First-principles data

[r²SCAN+D4] ordered Sb2S0.5Te2.5 in Cm, no. 8, 2D sheet, 1-layer slab: formation energy per atom = -0.10 eV atom⁻¹
[WC] K2IrCl2Br4 in C2/m, (110) surface, 11.5 Å film: density of states N(E) averaged over approximately EF ± 0.2 eV = 0.715 states/eV per atom, spin polarization near the Fermi level = -71.98 %, maximum spin magnetic moment on a single atom = 0.480 Bohr magnetons
[BEEF-vdW] CdZn5Te6 in P3m1, neutral Te vacancy (site 5 of 6), 36-atom cell: calculated widest gap in the density of states around EF = 1.057 eV, calculated energy gap between occupied and unoccupied states = 1.057 eV
[optPBE-vdW] RbCdSbBr6 in P312, no. 149: formation energy per atom = -1.24 eV atom⁻¹
[DFT (LDA)] SrCa4S5 in C2/m, (100) surface, 5.8 Å film: calculated minimum direct energy gap = 0.852 eV
[DFT-r2SCAN] gold antimonide AuSb in R-3m, no. 166: density of states N(E) averaged over approximately EF ± 0.2 eV = 0.450 states/eV per atom, ⟨vF⟩ = 9.784 10⁵ m/s
[DFT-HSE06] indium tin bromide InSnBr3 in R3c, no. 161, (11-20) face, 11.9 Å slab (remark: doubtful: the cells may differ in a second way, such as a distortion that only some of them made, so their differences needn't come from the stated change): calculated minimum direct energy gap = 2.971 eV
[SevenNet-l3i5 (machine-learned potential)] TlPtAsO6 in P312, no. 149: polycrystalline shear modulus in the Voigt-Reuss-Hill approximation = 48.52 GPa, VRH-averaged elastic modulus E = 128.3 GPa, c11 = 236.9 GPa, c12 = 117.7 GPa, c13 = 74.13 GPa, c33 = 137.4 GPa
[DFT-PBEsol] SrAu3 in R-3m, (11-20) surface, 9.3 Å film: surface energy per unit area = 0.86 J/m^2
[DFT-HSE06] strontium zirconium palladium telluride SrZrPdTe3 in P21/m, no. 11, Fe on the Pd site, sublattice concentration 1/4 (remark: doubtful: the moment doesn't fit the electron count, so bands are partly filled on this k-mesh): calculated energy gap between occupied and unoccupied states = 0.000 eV, total spin magnetic moment of the cell = 2.75 Bohr magnetons, maximum spin magnetic moment on a single atom = 3.108 Bohr magnetons
[DFT-HSE06] NbV5 intermetallic in P2/m, no. 10: volume = 13.9 Å³/atom
[HSE06+D3(BJ)] barium bismuth selenide Ba2Bi2Se5 in P-3m1, no. 164, neutral vacancy on the Se sublattice (next to 3 Bi), 36-site supercell: calculated widest gap in the density of states around EF = 0.711 eV, calculated energy gap between occupied and unoccupied states = 0.711 eV
[DFT-PBEsol] K2BeO2 in P21/c, (010) surface, 11.5 Å film: average nearest-neighbor distance ⟨dNN⟩ = 1.937 angstrom, slab thickness between the outermost nuclei = 10.28 angstrom, shortest nearest-neighbor distance = 1.483 angstrom
[HISS] ZnAlPS (11-20) in R3m, no. 160, 13.4 Å slab: calculated minimum direct energy gap = 3.143 eV
[DFT-PBEsol] scandium chromium aluminum oxide ScCr2AlO6 in R3, no. 146: maximum spin magnetic moment on a single atom = 2.521 Bohr magnetons
[DFT-r2SCAN] ScNi9In2 intermetallic in C2/m, no. 12: lattice parameter a = 8.308 angstrom, unit-cell edge length b = 4.798 angstrom, unit cell dimension c = 8.292 angstrom